Simulation summary

With r²SCAN, we obtain for the (1 0 0) surface of Ru2GeP [P2_1/c, #14] a work function φ of 4.6 eV.

With r²SCAN, we obtain for the (1 3 1) surface of Y3Co2Ge7 [Cmmm, #65] (without spin polarization) a work function φ of 3.9 eV.